Compound & Symmetry & Case & Method & Remark & Result \\
\hline
(010)-oriented double perovskite IrLa2O6Zn surface & - & 5.7 Å thin film & r2SCAN+D3(BJ) & - & largest spin moment on one atom 0.518 μB \\
monoclinic Fe5Hf6Rh & C2/m, No. 12 & point defect Zr_{Hf} (next to 6 Fe, 6 Hf and 2 Rh), site fraction 1/12 & GGA-PBEsol & - & lattice constant a 7.667 Å; lattice constant b 13.24 Å; lattice constant c 4.420 Å; mean distance from the doped site to its 14 nearest neighbours 2.901 Å; change in volume per atom 0.228 % \\
tetragonal Mn2NRuZn & P4/mmm, No. 123 & point defect In_{Zn}, site fraction 1/8 & GGA-PBEsol & - & lattice constant a 3.775 Å; lattice constant c 4.007 Å; mean distance from the doped site to its 12 nearest neighbours 2.774 Å; change in volume per atom 0.922 % \\
tetragonal Al2AuBaGe & I4mm, No. 107 & point defect As_{Ge}, site fraction 1/5 & HSE03 & - & density of states within about 0.4 eV of the Fermi level 0.279 states/eV per atom \\
TiTa2Ru5Al2 & P4/mmm & (101) surface, 12.1 Å film & rev-vdW-DF2 & - & work function 4.19 eV \\
orthorhombic LiPoSSe & F222, No. 22 & - & GGA-PBEsol & - & lattice constant c 11.09 Å; density 5.897 g/cm³; mean distance to the nearest neighbour 2.752 Å; mean distance from Li to its 6 nearest neighbours 2.843 Å \\
orthorhombic Fe3Pd2Pt & Pmmm, No. 47 & point defect Pt_{Fe}^0 (next to 4 Fe and 8 Pd), cell size N_atoms = 36 & r²SCAN & - & mean outward shift of the defect site's first shell of neighbours 0.017 Å; largest shift of a host atom 0.073 Å \\
orthorhombic MoS3SeV & Pmm2, No. 25 & point defect Mo_{V}^0 (next to 2 S and 4 Se), 24 atoms per supercell, pure elements as reference & mBEEF & doubtful: it includes the strain energy of another functional's geometry & formation energy 0.07 eV \\